DFT results

Formula; Case; Method; Remark; Result
a Ga dangling bond (backed by two As and one O) near the interface of Al2O3 on Ga-terminated GaAs(001); 0.5 Å into the GaAs from interface 2, the lower cation-terminated (001) face of GaAs against Al2O3, total charge 0, reaction: Ga• + H2 → Ga-H + H; HISS; "one path at one site in one model; the released atom ends up bonded, not free; not checked against measurements"; "initial-state energy, EIS, with the lone neutral dangling bond and H₂ in the gas phase as the energy zero 0.29 eV; saddle-point energy relative to the neutral dangling bond and H₂ at infinite separation 0.94 eV; relative energy of the final state (zero: separated neutral dangling bond and H₂ gas molecule) 0.18 eV; reaction energy from isolated reactants to isolated products 1.19 eV"
a Si dangling bond (backed by three O) near the interface of SiO2 on Si0.5Ge0.5(001) strained to Si; 3.6 Å into the amorphous SiO2 from interface 2, total charge 0, reaction: Si• + H2 → Si-H + H; RPBE; "one path at one site in one model; the same calculation in HSE06 missed its lab check"; "initial-state energy, EIS, with the lone neutral dangling bond and H₂ in the gas phase as the energy zero 0.11 eV; saddle-point energy relative to the neutral dangling bond and H₂ at infinite separation 0.65 eV; relative energy of the final state (zero: separated neutral dangling bond and H₂ gas molecule) 0.65 eV; reaction energy from isolated reactants to isolated products 0.52 eV"
Si dangling bond back-bonded to three C atoms near the SiO₂/4H-SiC(112̄0) interface; 0.8 Å into the 4H-SiC from interface 2, total charge 0, reaction: Si• + H2 → Si-H + H; r²SCAN+rVV10; "one path at one site in one model; the H2 is bound to the site; the same calculation in HSE06 missed its lab check"; "initial-state energy, EIS, with the lone neutral dangling bond and H₂ in the gas phase as the energy zero 1.02 eV; saddle-point energy relative to the neutral dangling bond and H₂ at infinite separation 1.11 eV; relative energy of the final state (zero: separated neutral dangling bond and H₂ gas molecule) 1.06 eV; reaction energy from isolated reactants to isolated products 0.94 eV"
SiO₂/Si(110) interface; Si dangling bond (backed by three Si, a centre of the Pb family) near the interface, 0.7 Å into the Si from interface 2, total charge 0, reaction: Si• + H2 → Si-H + H; HSE06 hybrid DFT; "one path at one site in one model; the bonds that change differ from those named; the released atom ends up bonded, not free; this method missed its lab check"; "initial-state energy, EIS, with the lone neutral dangling bond and H₂ in the gas phase as the energy zero 0.52 eV; saddle-point energy relative to the neutral dangling bond and H₂ at infinite separation 1.49 eV; relative energy of the final state (zero: separated neutral dangling bond and H₂ gas molecule) 0.88 eV; reaction energy from isolated reactants to isolated products 1.17 eV"
(Al2Ga)≡N• dangling bond near the SiO₂/polar Al₀.₂₅Ga₀.₇₅N interfaces; 0.8 Å into the Al0.25Ga0.75N from interface 2, the N face, (000-1), of Al0.25Ga0.75N against SiO2, total charge 0, reaction: N• + H2 → N-H + H; HSE06 hybrid DFT; "one path at one site in one model; not checked against measurements"; "initial-state energy, EIS, with the lone neutral dangling bond and H₂ in the gas phase as the energy zero 0.68 eV; saddle-point energy relative to the neutral dangling bond and H₂ at infinite separation 0.75 eV; relative energy of the final state (zero: separated neutral dangling bond and H₂ gas molecule) 0.10 eV; reaction energy from isolated reactants to isolated products -0.29 eV"
threefold-coordinated N with a dangling bond (bonded to three Ga) near the Al₂O₃/GaN(0001) interface; 1.1 Å into the GaN from interface 2, the N face, (000-1), of GaN against Al2O3, total charge 0, reaction: among the atoms of N• + H2, a step that breaks N-H and forms N-H; RPBE; "one path at one site in one model; not checked against measurements"; "initial-state energy, EIS, with the lone neutral dangling bond and H₂ in the gas phase as the energy zero 0.75 eV; relative energy of the final state (zero: separated neutral dangling bond and H₂ gas molecule) 0.75 eV; reaction energy from isolated reactants to isolated products 0.02 eV"
Ge•(Si₂Ge) dangling bond near the relaxed Si₀.₇₅Ge₀.₂₅(001)/SiO₂ boundary; 0.9 Å into the Si0.75Ge0.25 from interface 1, total charge 0, reaction: Ge• + H2 → Ge-H + H; r²SCAN+rVV10; "one path at one site in one model; the released atom ends up bonded, not free; an end point may not be fully relaxed; the same calculation in HSE06 missed its lab check"; "initial-state energy, EIS, with the lone neutral dangling bond and H₂ in the gas phase as the energy zero -0.10 eV; saddle-point energy relative to the neutral dangling bond and H₂ at infinite separation 1.17 eV; relative energy of the final state (zero: separated neutral dangling bond and H₂ gas molecule) 0.66 eV; reaction energy from isolated reactants to isolated products 1.33 eV"
•N≡Ga3 center near the SiO₂ interface with polar GaN surfaces; 0.8 Å into the GaN from interface 2, the N face, (000-1), of GaN against SiO2, total charge 0, reaction: N• + H2 → N-H + H; LC-ωPBE; "one path at one site in one model; not checked against measurements"; "initial-state energy, EIS, with the lone neutral dangling bond and H₂ in the gas phase as the energy zero 0.02 eV; relative energy of the final state (zero: separated neutral dangling bond and H₂ gas molecule) -0.55 eV; reaction energy from isolated reactants to isolated products -0.57 eV"
(Al2Ga)≡N• dangling bond near the Si₃N₄/polar Al₀.₂₅Ga₀.₇₅N interfaces; 0.8 Å into the Al0.25Ga0.75N from interface 2, the N face, (000-1), of Al0.25Ga0.75N against Si3N4, total charge 0, reaction: N• + H2 → N-H + H; r2SCAN meta-GGA; "one path at one site in one model; the released atom ends up bonded, not free; the start is hardly a minimum; the H2 is bound to the site; not checked against measurements"; initial-state energy, EIS, with the lone neutral dangling bond and H₂ in the gas phase as the energy zero 0.35 eV
threefold-coordinated N with a dangling bond (bonded to three Al) near the Al₂O₃/Al₀.₂₅Ga₀.₇₅N(0001) interface; 1.1 Å into the Al0.25Ga0.75N from interface 2, the N face, (000-1), of Al0.25Ga0.75N against Al2O3, total charge 0, reaction: N• + H2 → N-H + H; HSE06 hybrid DFT; "one path at one site in one model; the start was held apart, and is no minimum; the H2 is bound to the site; the released atom ends up bonded, not free; not checked against measurements"; initial-state energy, EIS, with the lone neutral dangling bond and H₂ in the gas phase as the energy zero 0.60 eV
near-interface Si dangling bond with three Si back-bonds at HfSiO₄/Si(001); 0.5 Å into the Si from interface 2, the lower (001) face of Si against HfSiO4, total charge 0, reaction: Si• + H2 → Si-H + H; HISS; "one path at one site in one model; the released atom ends up bonded, not free; an end point may not be fully relaxed; the same calculation in HSE06 missed its lab check"; "initial-state energy, EIS, with the lone neutral dangling bond and H₂ in the gas phase as the energy zero 0.10 eV; reaction energy from isolated reactants to isolated products 1.01 eV"
near-interface Si dangling bond with three Si back-bonds at HfO₂/Si(001); 0.7 Å into the Si from interface 2, the lower (001) face of Si against HfO2, total charge 0, reaction: Si• + H2 → Si-H + H; LC-ωPBE; "one path at one site in one model; the bonds that change differ from those named; the released atom ends up bonded, not free; the same calculation in HSE06 missed its lab check"; "initial-state energy, EIS, with the lone neutral dangling bond and H₂ in the gas phase as the energy zero 0.05 eV; saddle-point energy relative to the neutral dangling bond and H₂ at infinite separation 0.87 eV; relative energy of the final state (zero: separated neutral dangling bond and H₂ gas molecule) 0.03 eV; reaction energy from isolated reactants to isolated products 0.94 eV"